Simulation summary

| Crystal | Case | Method | Result |
|---|---|---|---|
| B-doped wurtzite Ga0.75Sc0.25N with B on 12.5% of cation sites | stress-free, single Ga30Sc12B6N48 special quasirandom structure, collective polarization reversal through the hexagonal-BN-like intermediate | r2SCAN+rVV10 | volume per cation site (at the transition state) 22.50 Å³; c/a ratio (at the transition state) 1.447; calculated band gap (at the transition state) 2.08 eV |
| vacancy-compensated Mg-doped Pca2₁ Hf0.5Zr0.5O2, Mg on 3.12% of cation sites and vacancies on 1.56% of O sites | (001) film, 0% epitaxial strain, one Zr16Hf15MgO63 SQS supercell | r2SCAN+rVV10 | volume per cation site 33.50 Å³; mean polar displacement of the anions from their fluorite sites 0.272 Å; mean in-plane stress (positive if tensile) 0.0 GPa |
| ZrO2:Sc,F (Pbcn, Sc cation fraction 6.25%, F anion fraction 3.12%) | stress-free, Zr30Sc2O62F2 SQS supercell, one configuration | r2SCAN+rVV10 | volume per cation site 36.66 Å³ |
| zinc-blende GaN doped with 12.5% Be on the cation sublattice and compensated by 4.17% vacancies on the N sublattice | stress-free, Ga42Be6N46 SQS supercell, one configuration | r2SCAN+rVV10 | volume per cation site 22.02 Å³ |